When F trapped at a vacancy of Ta in TaC in Fm-3m (F next to 5 Ta and 7 C, host C displaced off the lattice sites) is calculated with r²SCAN (remark: not checked against measurements), the interstitial F–vacancy binding energy without zero-point correction (positive = attractive) is 2.82 eV and the E_b of interstitial F to the vacancy (with ZPE, E_b > 0 for attraction) is 2.84 eV. When F trapped at a vacancy of Al in Ru2Al3 in I4/mmm (the lowest of the inequivalent Al sites, F next to 4 Al and 1 Ru) is calculated with r2SCAN+rVV10 on rescaled r2SCAN geometries (remark: not checked against measurements), the interstitial F–vacancy binding energy without zero-point correction (positive = attractive) is 1.79 eV and the F–vacancy binding energy (relative to interstitial F, positive for attraction, with r2SCAN ZPE correction) is 1.81 eV. When F bound to a monovacancy in Cu in Fm-3m, #225 (F coordinated by 12 Cu) is calculated with RPBE on rescaled r2SCAN geometries (remark: not checked against measurements; it has a very soft mode at the vacancy, so its vibrations are rough), the F–vacancy binding energy (relative to interstitial F, positive for attraction, with r2SCAN ZPE correction) is 1.92 eV. When F bound to a monovacancy in W in Im-3m, #229 (F coordinated by 5 W) is calculated with PBEsol on rescaled r2SCAN geometries (remark: not checked against measurements), the interstitial F–vacancy binding energy without zero-point correction (positive = attractive) is 4.14 eV and the F–vacancy binding energy (relative to interstitial F, positive for attraction, with r2SCAN ZPE correction) is 4.20 eV. We ran RPBE on rescaled r2SCAN geometries on F at a vacancy trap on the Ti sublattice of titanium silicide (TiSi2) in Cmcm, #63 (F coordinated to 1 Si, host Si in off-lattice positions) (remark: not checked against measurements) and found that its interstitial F–vacancy binding energy without zero-point correction (positive = attractive) is 1.78 eV and its F–vacancy binding energy (relative to interstitial F, positive for attraction, with r2SCAN ZPE correction) is 1.78 eV. When F at a vacancy trap on the Ti sublattice of TiAl3 intermetallic in I4/mmm, #139 (F coordinated by 3 Al) is calculated with r²SCAN (remark: not checked against measurements), the interstitial F–vacancy binding energy without zero-point correction (positive = attractive) is 1.61 eV and the E_b of interstitial F to the vacancy (with ZPE, E_b > 0 for attraction) is 1.63 eV. We ran PBEsol on rescaled r2SCAN geometries on F at a vacancy trap on the Pd sublattice of palladium silicide (Pd2Si) in P-62m, #189 (energetically preferred Pd site, 1 Si in the coordination shell of F) (remark: not checked against measurements) and found that its interstitial F–vacancy binding energy without zero-point correction (positive = attractive) is 1.02 eV and its F–vacancy binding energy (relative to interstitial F, positive for attraction, with r2SCAN ZPE correction) is 1.02 eV. We ran PBEsol on rescaled r2SCAN geometries on F bound to a monovacancy in Ta in Im-3m, #229 (F coordinated by 5 Ta) (remark: not checked against measurements) and found that its interstitial F–vacancy binding energy without zero-point correction (positive = attractive) is 2.13 eV and its F–vacancy binding energy (relative to interstitial F, positive for attraction, with r2SCAN ZPE correction) is 2.15 eV.